At the transition-state theory on r2SCAN+rVV10 level, the reaction C6H4N3* + H2O → benzotriazole + OH* at a full inhibitor layer of benzotriazole (bound by benzotriazole + OH* → C6H4N3* + H2O; 4.2 per nm²) on amorphous HfO2 surface with an OH density of 6.7 nm⁻² (1.19 nm² cell, gas at 10 Pa) (remark: this method missed its lab check on layers' densities and losses; one patch of a glass that a learned potential made; the loss may only thin the layer) shows a log10 of the net rate per site in s⁻¹, ignoring competing reactions (150 °C) of 3.6, a log10 of the net rate per site in s⁻¹, ignoring competing reactions (250 °C) of 4.2, a log10 of the net rate per site in s⁻¹, ignoring competing reactions (350 °C) of 4.4 and a log10 of the net rate per site in s⁻¹, ignoring competing reactions (450 °C) of 4.4.
At the ωB97M-V//r2SCAN+rVV10 level, the reaction O-[C3H9Si]* + AlH3(NMe3) → O-AlH2(NMe3)* + [C3H9Si]H (AlH3(NMe3) = trihydrido(trimethylamine)aluminium) at a full inhibitor layer of (dimethylamino)trimethylsilane (bound by SiMe3(NMe2) + H* → SiC3H9* + C2H7N; 2.8 per nm²), less one molecule per cell, on amorphous SiO2 surface with an OH density of 4.1 nm⁻² (1.45 nm² cell) (remark: not checked against measurements; one patch of a glass that a learned potential made; the slab has a lower form) shows a reaction energy (from the separated reactants to the adsorbed products) of -1.01 eV and a reaction energy (from the separated reactants to the separated products) of -0.40 eV.
According to transition-state theory on r2SCAN+rVV10, HfCl4 adsorbed on a full inhibitor layer of imidazole (bound by imidazole → C3H3N2* + ½ H2; 6.1 per nm²), less one molecule per cell, on bare Cu(111) (1.48 nm² cell, gas at 10 Pa) (remark: not checked against measurements; with estimated vibrations) has a log10 of the equilibrium fractional coverage by the intact molecule, ignoring reactions (250 °C) of -4.9.
According to r2SCAN+rVV10, the reaction MoO2Cl2 → MoO2Cl* + Cl* at a full inhibitor layer of CF3C2H4SH (bound by CF3C2H4SH → C3H4SF3* + ½ H2; 5.6 per nm²) on TiN(100) (clean surface) (1.78 nm² cell) (remark: not checked against measurements; the top may be a constrained point on the way into the layer) has a transition-state energy (relative to the separated reactants) of 3.20 eV and a shift of the transition-state energy by the inhibitor (inhibited less uninhibited surface, each at its best site) of 7.15 eV.